{"compound": "Ca5(BO3)3F", "space_group": "Cm", "system": "S on F's site, in the growth that favours it most", "method": "r2SCAN with HSE06 band edges", "formation energy ΔE_f with the Fermi level at the center of the bandgap [eV]": 1.29}
{"compound": "Li4Mn3Sb(PO4)4", "space_group": "P1", "method": "r2SCAN+U", "magnetic moment per atom [μ_B/atom]": 0.1}
{"compound": "trigonal RbCr(SO4)2", "space_group": "P-3", "system": "at 600 K", "method": "r2SCAN+U", "τ_median of heat carriers along the axis of smallest κ [ps]": 1.0}
{"compound": "CaIrO3", "space_group": "R-3", "method": "r²SCAN", "Ir-site V_zz [×10²¹ V/m²]": -8.62, "Ir quadrupolar asymmetry parameter η_Q": 0.00}
{"compound": "LaVGe", "space_group": "P4/nmm", "method": "r2SCAN + SOC", "magnetocrystalline anisotropy constant [MJ/m³]": 0.12, "magnetocrystalline anisotropy energy [meV per magnetic atom]": 0.052}
{"compound": "hexagonal Ba3PtIn3Sn2", "space_group": "P-62m", "method": "r²SCAN", "Pt-site V_zz [×10²¹ V/m²]": -11.5, "Pt quadrupolar asymmetry parameter η_Q": 0.00}
{"compound": "NbVPd4", "space_group": "C2/m", "method": "r2SCAN + SOC", "vanadium orbital moment m_orb for the [0.63 0 1] spin direction [μ_B]": -0.006, "V orbital moment for magnetization along the b axis [μ_B]": 0.006}
{"compound": "Ca4GeP4", "space_group": "P42/nmc", "system": "Ca on Ge's site", "method": "HSE06", "(0/2+) CTL above the VBM [eV]": 0.34, "(0/2+) CTL below the CBM [eV]": 0.46, "(2-/0) CTL above the VBM [eV]": 0.52, "(2-/0) CTL below the CBM [eV]": 0.28}
{"compound": "NbPd6Au", "space_group": "P4/mmm", "method": "r²SCAN", "Au quadrupolar coupling magnitude [MHz]": 54.1, "highest-frequency Au NQR line [MHz]": 27.1}
{"compound": "orthorhombic InGa2N3", "space_group": "Cmc2_1", "system": "point defect O(N), site 4a at 0 0.19 0.59, in equilibrium with the phases into which the crystal would decompose", "method": "r2SCAN with HSE06 band edges", "formation energy ΔE_f with the Fermi level at the center of the bandgap [eV]": -0.26}
{"compound": "wakefieldite (yttrium orthovanadate)", "system": "on the r2SCAN structure", "method": "G0W0 and the Bethe-Salpeter equation, for the lowest exciton, which may be dark or indirect", "calculated E_g (optical) [eV]": 3.94, "measured": "optical gap 4.0 eV (approximate absorption edge)"}
{"compound": "Nb on AlGaSb2(001)", "method": "r2SCAN with HSE06 band edges", "remark": "this method failed a lab check: a barrier's change between two contacts on one III–V crystal; this method failed a lab check: a barrier's change between two nitrides or other such compounds on Si or Ge", "Schottky barrier height for electrons [eV]": 0.60, "Schottky barrier height for holes [eV]": 0.25}
{"compound": "orthorhombic CuOsF7", "space_group": "Imma", "system": "189Os Mössbauer spectrum", "method": "r²SCAN", "Os quadrupole interaction eQV_zz [mm/s]": -15.91, "Os-site V_zz [×10²¹ V/m²]": -22.3, "Os quadrupolar asymmetry parameter η_Q": 0.23}
{"compound": "tetragonal Ti5WMn4", "space_group": "P4/mmm", "method": "r²SCAN", "bulk modulus (K) [GPa]": 83.7}
{"compound": "double perovskite Ca2ScTaO6", "method": "r²SCAN", "electron polaron effective mass [m0]": 1.8}
{"compound": "Nb2AuGa3", "space_group": "P63/mmc", "system": "197Au Mössbauer spectrum", "method": "r²SCAN", "Au quadrupole splitting [mm/s]": 0.68, "Au-site V_zz [×10²¹ V/m²]": 6.37, "Au quadrupolar asymmetry parameter η_Q": 0.00}